Calculations on the (11-20) facet of hexagonal La2Mn3Cu9P7 (P-6) (top layer P, then CuP) with r2SCAN yield an electron work function of 4.2 eV.